formula	space group	case	method	remark	result
InAl3N2As2	Cm	at 1.5 GPa	mBEEF	doubtful: the average over energy may be far from the value at the Fermi level itself, and can even change the other way	mean density of states in a window of roughly ±0.2 eV centred on E_F 0.043 states/eV per atom
WMo2N	P63/mmc, no. 194	-	vdW-DF-cx	-	mean density of states in a window of roughly ±0.2 eV centred on E_F 0.679 states/eV per atom
La4Ir3Zn	Pmm2	-	vdW-DF-cx	-	mean density of states in a window of roughly ±0.2 eV centred on E_F 0.660 states/eV per atom
Al5IrTi2	C2/m, no. 12	-	DFT (PBEsol)	-	mean density of states in a window of roughly ±0.2 eV centred on E_F 0.536 states/eV per atom
RuSe4	C2/m, no. 12	biaxial ε_∥ = +3%, (001) plane	r2SCAN meta-GGA	-	mean density of states in a window of roughly ±0.2 eV centred on E_F 0.259 states/eV per atom
Au3Cu4Si	P4/mmm	-	WC	-	mean density of states in a window of roughly ±0.2 eV centred on E_F 0.300 states/eV per atom
Ni5Fe3	P4/mmm, no. 123	-	DFT (PBEsol)	-	mean density of states in a window of roughly ±0.2 eV centred on E_F 0.774 states/eV per atom; degree of spin polarisation around E_F -46.64 %; maximum spin magnetic moment on a single atom 2.554 μ_B; magnetocrystalline anisotropy energy E_MCA (positive favors an easy axis) -0.012 meV/atom; uniaxial magnetocrystalline anisotropy constant K_u (positive for easy axis) -0.183 MJ/m³; orbital moment m_orb of the most strongly magnetic element 0.051 μ_B
CoMn	Pm-3m, no. 221	-	GW (G0W0@PBEsol)	-	mean density of states in a window of roughly ±0.2 eV centred on E_F 0.838 states/eV per atom; degree of spin polarisation around E_F 91.83 %
SnNi2La2SiN2	P4mm, no. 99	-	DFT (PBEsol)	-	mean density of states in a window of roughly ±0.2 eV centred on E_F 0.468 states/eV per atom; arithmetic mean of the Voigt and Reuss shear moduli 54.57 GPa; Young's modulus E in the Hill approximation 143.6 GPa; C11 165.3 GPa; C12 110.5 GPa; C13 97.56 GPa
NbSe2	R3m	-	DFT-LDA	-	mean density of states in a window of roughly ±0.2 eV centred on E_F 0.723 states/eV per atom
Ru8Pd	I4/mmm, no. 139	-	r²SCAN+SOC	-	mean density of states in a window of roughly ±0.2 eV centred on E_F 1.039 states/eV per atom
W	Fd-3m, no. 227	-	r2SCAN meta-GGA	-	mean density of states in a window of roughly ±0.2 eV centred on E_F 1.377 states/eV per atom
Co5RuW2	Amm2, no. 38	+3% uniaxial deformation along [010]	DFT-LDA	-	mean density of states in a window of roughly ±0.2 eV centred on E_F 0.927 states/eV per atom; E_strain 13.41 meV/atom; axial stress under uniaxial loading (tensile positive) 11.75 GPa
AlNiMoTa	F-43m, no. 216	+0.75% uniaxial deformation along [001]	DFT (PBEsol)	-	mean density of states in a window of roughly ±0.2 eV centred on E_F 0.503 states/eV per atom; average Fermi velocity 2.376 10⁵ m/s; E_strain 0.419 meV/atom; axial stress under uniaxial loading (tensile positive) 1.286 GPa
SnWSe4	C2/m	-	r2SCAN meta-GGA	-	mean density of states in a window of roughly ±0.2 eV centred on E_F 0.338 states/eV per atom
PdRuMn6	Pm-3, no. 200	-	OFR2	not the ground state; doubtful	mean density of states in a window of roughly ±0.2 eV centred on E_F 1.142 states/eV per atom; degree of spin polarisation around E_F -11.72 %; maximum spin magnetic moment on a single atom 3.498 μ_B